| crystal | system | method | remark | log10 of the reactive sticking probability at 300 °C, assuming no blocking by the layer |
|---|---|---|---|---|
| the reaction HCHO* → CH2* + O* on Mo(110) precovered with 2.9 (CH3)3CN per nm² | 1.75 nm² cell | harmonic transition-state theory on rev-vdW-DF2 | this method missed its lab check on clean surfaces' barriers; any barrier to entering the layer is left out | 0.0 |
| the reaction (CH3)3CNH2* → CH3C(CH2)(CH3)NH2* + H* on Ru(0001) precovered with 5.9 CH3 per nm² | 1.02 nm² cell | harmonic transition-state theory on RPBE//rev-vdW-DF2 | any barrier to entering the layer is left out; may be too fast, as any rise to the separated fragments isn't counted | -19.6 |
| reaction Rh(C2H4)2(acac)* → Rh(C2H4)(acac)* + C2H4* on Rh(111) precovered with 7.6 CO per nm² | 1.57 nm² cell, acac: acetylacetonate | harmonic transition-state theory on r2SCAN+rVV10//rev-vdW-DF2 | the same calculation in rev-vdW-DF2 missed its lab check on clean surfaces' barriers; the barrier may be far too high, as the path may not begin at the reactant's lowest pose; a lower path may have been missed; any barrier to entering the layer is left out; no saddle was found on the path; the slab's lower magnetic state isn't used; may be too fast, as any rise to the separated fragments isn't counted | 0.0 |
| Ir(acac)(CO)2* → Ir(acac)(CO)* + CO* step on Ir(111) with 5.0 C2H5 per 100 Å² preadsorbed | 1.61 nm² cell, acac: acetylacetonate | harmonic transition-state theory on RPBE//rev-vdW-DF2 | may be too fast, as any rise to the separated fragments isn't counted | -24.4 |